Computed values

crystal	method	remark	valence band lineup (film measured from the substrate) [eV]	conduction band lineup (film measured from the substrate) [eV]
monoclinic AlGa3N4 (010) [wurtzite (11-20)] on an ε-GaSe (0001) substrate	r2SCAN+rVV10 with HSE06 band edges	-	-0.86	1.09
hexagonal BN (0001) on an orthorhombic YCuS2 (100) substrate	r2SCAN+rVV10 with HSE06 band edges	-	-0.58	2.28
F-43m AlP(100) on P42/nmc ZrO2(001)	r2SCAN+rVV10 with HSE06 band edges	-	3.07	-0.36
cubic BAs (100) on a cubic BeS (100) substrate, fit 3	r2SCAN+rVV10 with dielectric-dependent hybrid r2SCAN band edges	this method missed its lab check	3.30	0.35